Compound  Symmetry  Method  Result
Ru<sub>2</sub>CuAl<sub>3</sub>  Cmmm, no. 65  r²SCAN  ε<sub>2</sub>^inter(3 eV) 11; ε<sub>2</sub>^inter(5 eV) 7.3
spinel Li<sub>2</sub>MgMn<sub>3</sub>O<sub>8</sub>  -  r2SCAN+U  bulk modulus B<sub>0</sub> 132 GPa
ordered Ba<sub>0.75</sub>Sr<sub>0.25</sub>O  Cmmm, no. 65  r²SCAN  electron band mass 0.56 mₑ
C<sub>12</sub>H<sub>19</sub>Cl<sub>2</sub>N<sub>3</sub>OPd  P-1, no. 2  r2SCAN+rVV10  N 2p PDOS per atom integrated over occupied states 3.3; nitrogen 2p band centre (filled states only, valence band top at zero) -5.26 eV; H 1s PDOS per atom integrated over occupied states 0.7; hydrogen 1s band centre (filled states only, valence band top at zero) -5.18 eV; Pd 4d PDOS per atom integrated over occupied states 8.8; palladium 4d band centre (filled states only, valence band top at zero) -1.65 eV